Simulation summary

[Co(C3H2O4)2(H2O)2]- (solvent: water), octahedral, singlet, ligand bound by 4 carboxyl O; ligand, in any protonation state: malonate by B3LYP-D4/C-PCM with 12 explicit outer waters => d_av(Co–O_carboxyl) 1.885 Å, average cobalt–water bond length 1.957 Å, n_HB donated to outer-shell waters 4, number of HOH···solute hydrogen bonds from the outer waters 9